Calculated properties

Re on Al's site in α-Al2O3 (R-3c) (net spin 3 μB at charge +1 and 2 μB at charge 0) was studied in DD-r2SCAN (remark: such barriers missed their lab check, and real ones can be far lower), where its Marcus electron-capture barrier, q = +1 equals 2.26 eV.
Within r2SCAN meta-GGA, O interstitial in amorphous In-Ga-O (In:Ga = 1:1) (at a site where it relaxes in charge state 0 to a peroxide ion, with O–In bonds of 2.26, 2.31 and 2.41 Å on one O and 2.16 and 2.30 Å on the other) (remark: a learned potential made the glass; not checked against measurements, and a related check on crystals missed; a single hole may be bound too weakly; one site in one model; a lower form of another sort isn't counted) is found to have an effective two-electron correlation energy (U_eff) of -0.47 eV.
Within r2SCAN meta-GGA, an In atom (neighbours O at 2.13, 2.14, 2.14, 2.23 and 2.27 Å; nearest metal Ga at 3.02 Å; 2.33 Å from the defect) at an O vacancy (charge +2; the missing O was bonded to 2 In and 1 Ga; nearest metals In at 2.3 Å, Ga at 2.6 Å, In at 2.8 Å, Zn at 3.0 Å and In at 3.8 Å) in amorphous In-Ga-Zn oxide (In:Ga:Zn = 4:1:1) (remark: not checked against measurements; a learned potential made the glass; without the cell's charged background, about 0.2 eV higher per unit of positive charge; with the core hole its sign may differ) is found to have an In 1s binding energy shift without final-state effects, relative to the In average in the defect-free film of 0.95 eV and an initial-state chemical shift of the In 1s XPS binding energy from the same atom's defect-free value of 0.79 eV.
the reaction Al(hfac)(CH3)2* → Al(hfac)(CH3)* + CH3* on Rh(100) (hfac: hexafluoroacetylacetonate) was studied in harmonic transition-state theory on rev-vdW-DF2 (remark: this method missed its lab check on barriers), where its log10(k$_1$/s⁻¹), forward step, T = 200 °C equals 12.6, its log10(k$_1$/s⁻¹), forward step, T = 300 °C equals 12.7, its log10(k$_1$/s⁻¹), forward step, T = 400 °C equals 12.8, its log10 of the site-normalized backward rate constant in s⁻¹ at unit coverages, 300 °C equals 5.6 and its log10 of the reactive sticking probability at 300 °C equals 0.0.